Formula	Symmetry	Case	Method	Remark	E_f [eV]
PdCo7Si2Ge2	Pm, monoclinic	B_i[0] defect, relative to the pure elements, supercell of 24 atoms	r2SCAN+rVV10	-	1.30
Ga5Al3N6As2	P3m1, trigonal	As_Ga[0] defect (site 5 of 5), relative to the pure elements, supercell of 48 atoms	SCAN+rVV10	doubtful: it includes the strain energy of another functional's geometry	2.77
ScZn3InO6	R3m, rhombohedral	V_O[0] defect (site 4 of 6), relative to the pure elements, supercell of 33 atoms	WC	doubtful: it includes the strain energy of another functional's geometry	6.21
MgRhSi2	Cmcm, orthorhombic	N_i[0] defect, relative to the pure elements, supercell of 32 atoms	TM	doubtful: it includes the strain energy of another functional's geometry	-0.21
CaTaNO2	I4/mcm	neutral N vacancy, 40-atom cell, from the pure elements	PET-OMAD-S (machine-learned potential)	-	2.72
Sr2CaZn3Sn4	P-4m2, tetragonal	Zn_Sn[0] defect (site 2 of 3), relative to the pure elements, supercell of 30 atoms	AM05	doubtful: it includes the strain energy of another functional's geometry	0.61
Sc4MoAl3	I4/mmm, tetragonal	V_Al[0] defect (8-fold site), relative to the pure elements, supercell of 32 atoms	HSE	doubtful: it includes the strain energy of another functional's geometry	2.54
K3TaNb2O9	Pm, monoclinic	V_Nb[0] defect (site 1 of 2), relative to the pure elements, supercell of 30 atoms	MACE-MPA-0 (machine-learned potential)	-	15.36